DFT results

[PET-OMat-S (machine-learned potential)] VBGe2 (space group P3m1): minimum optical phonon frequency ω_min at the Γ point (imaginary modes negative) = 129.0 1/cm
[GLLB-SC] monoclinic Ga₃In₂AlN₆ (space group Cm, monoclinic): CBM effective mass = 0.16 m_0